Q: What does PBEsol give for Ir2Pt (space group I4/mmm, no. 139)?
A: The cell volume per atom is 14 Å3/atom.

Task: estimate the HSE06 result for ordered Fr4HgAs1.5P0.5 (space group Pm, no. 6).
Answer: cell volume per atom 50 Å3/atom

Q: What does r²SCAN give for Ti6SnGePt (space group P-6)?
A: The cell volume per atom is 17 Å3/atom.

Q: What does PBEsol give for ordered In0.8Al0.2P0.4Sb0.6 (space group Imm2, no. 44)?
A: The cell volume per atom is 29 Å3/atom.